Pt0.619Ir0.381S2 in P-3m1, random alloy / r2SCAN+rVV10 / average platinum–sulfur nearest-neighbour (NN) separation 2.39 angstrom / average iridium–sulfur nearest-neighbour (NN) separation 2.36 angstrom
In0.75Ga6.25Te10 in R32, random-alloy phase / r2SCAN+rVV10 / average indium–gallium nearest-neighbour (NN) separation 2.60 angstrom / average indium–tellurium nearest-neighbour (NN) separation 2.81 angstrom / average Ga–Ga nearest-neighbor distance 2.49 angstrom / average gallium–tellurium nearest-neighbour (NN) separation 2.64 angstrom
LaVxTi1−xO3 (x = 0.625) in P21/c, random-alloy phase / r2SCAN+U / average vanadium–oxygen nearest-neighbour (NN) separation 2.05 angstrom / average titanium–oxygen nearest-neighbour (NN) separation 1.98 angstrom
GdTi0.75Al0.25O3 in Pnma, random alloy / r2SCAN+U / average titanium–oxygen nearest-neighbour (NN) separation 2.04 angstrom / average aluminum–oxygen nearest-neighbour (NN) separation 1.94 angstrom
(NixFe1−x)2GeO4 (x = 0.25) in Fd-3m, random-alloy phase / r2SCAN+U / average nickel–oxygen nearest-neighbour (NN) separation 2.09 angstrom / average iron–oxygen nearest-neighbour (NN) separation 2.13 angstrom
PbSe1−xSx (x = 0.378) in Fm-3m, random-alloy phase / r2SCAN+rVV10 / average lead–selenium nearest-neighbour (NN) separation 3.06 angstrom / average lead–sulfur nearest-neighbour (NN) separation 3.00 angstrom
CaLuAlO4 in Pnma, random-alloy phase / r2SCAN / average lutetium–oxygen nearest-neighbour (NN) separation 2.20 angstrom / average aluminum–oxygen nearest-neighbour (NN) separation 1.99 angstrom
HfRh1−xCox (x = 0.267) in Pm-3m, random-alloy phase / r2SCAN / average hafnium–rhodium nearest-neighbour (NN) separation 2.81 angstrom / average hafnium–cobalt nearest-neighbour (NN) separation 2.79 angstrom
InxAl1−xN (x = 0.25) in P63mc, random-alloy phase / r2SCAN / average indium–nitrogen nearest-neighbour (NN) separation 2.12 angstrom / average aluminum–nitrogen nearest-neighbour (NN) separation 1.91 angstrom
LuVxRh1−xO3 (x = 0.5) in Pnma, random-alloy phase / r2SCAN+U / average vanadium–oxygen nearest-neighbour (NN) separation 2.01 angstrom / average rhodium–oxygen nearest-neighbour (NN) separation 2.05 angstrom
GaN0.938Sb0.062 in P63mc, random alloy / r2SCAN / average gallium–nitrogen nearest-neighbour (NN) separation 1.97 angstrom / average gallium–antimony nearest-neighbour (NN) separation 2.40 angstrom
InxGa1−xAs (x = 0.244) in F-43m, random-alloy phase / r2SCAN+rVV10 / average indium–arsenic nearest-neighbour (NN) separation 2.60 angstrom / average gallium–arsenic nearest-neighbour (NN) separation 2.46 angstrom
BaMoxNb1−xO3 (x = 0.25) in Pm-3m, random-alloy phase / r2SCAN+U / average molybdenum–oxygen nearest-neighbour (NN) separation 2.11 angstrom / average niobium–oxygen nearest-neighbour (NN) separation 2.04 angstrom
GexPt1−xTe (x = 0.633) in Fm-3m, random-alloy phase / r2SCAN+rVV10 / average germanium–tellurium nearest-neighbour (NN) separation 2.92 angstrom / average platinum–tellurium nearest-neighbour (NN) separation 2.80 angstrom
ZnCr1.5Fe0.5O4 in Fd-3m, random alloy / r2SCAN+U / average chromium–oxygen nearest-neighbour (NN) separation 2.00 angstrom / average iron–oxygen nearest-neighbour (NN) separation 2.03 angstrom
(VxIn1−x)2O3 (x = 0.75) in C2/c, random-alloy phase / r2SCAN+U / average vanadium–oxygen nearest-neighbour (NN) separation 2.04 angstrom / average indium–oxygen nearest-neighbour (NN) separation 2.17 angstrom
LaxY1−xAgSb2 (x = 0.25) in P4/nmm, random-alloy phase / r2SCAN+rVV10 / average lanthanum–silver nearest-neighbour (NN) separation 3.56 angstrom / average lanthanum–antimony nearest-neighbour (NN) separation 3.29 angstrom / average yttrium–silver nearest-neighbour (NN) separation 3.56 angstrom / average yttrium–antimony nearest-neighbour (NN) separation 3.23 angstrom
MoxSn1−xS2 (x = 0.949) in R3m, random-alloy phase / r2SCAN+rVV10 / average molybdenum–sulfur nearest-neighbour (NN) separation 2.41 angstrom / average tin–sulfur nearest-neighbour (NN) separation 2.55 angstrom
LaTi0.375Ga0.625O3 in Pnma, random alloy / r2SCAN+U / average titanium–oxygen nearest-neighbour (NN) separation 2.04 angstrom / average gallium–oxygen nearest-neighbour (NN) separation 1.99 angstrom
MoxW1−xSe2 (x = 0.743) in R3m, random-alloy phase / r2SCAN+rVV10 / average molybdenum–selenium nearest-neighbour (NN) separation 2.53 angstrom / average tungsten–selenium nearest-neighbour (NN) separation 2.53 angstrom
Ta1.5Sb0.5O5 in C2/c, random alloy / r2SCAN / average tantalum–oxygen nearest-neighbour (NN) separation 2.00 angstrom / average antimony–oxygen nearest-neighbour (NN) separation 1.99 angstrom
SrxBa1−xWO4 (x = 0.75) in I41/a, random-alloy phase / r2SCAN / average strontium–oxygen nearest-neighbour (NN) separation 2.62 angstrom / average barium–oxygen nearest-neighbour (NN) separation 2.72 angstrom
CuIn0.875B0.125S2 in I-42d, random alloy / r2SCAN / average indium–sulfur nearest-neighbour (NN) separation 2.48 angstrom / average boron–sulfur nearest-neighbour (NN) separation 1.99 angstrom
V0.75Cr0.25 in Im-3m, random alloy / r2SCAN / average V–V nearest-neighbor distance 2.57 angstrom / average vanadium–chromium nearest-neighbour (NN) separation 2.55 angstrom / average Cr–Cr nearest-neighbor distance 2.53 angstrom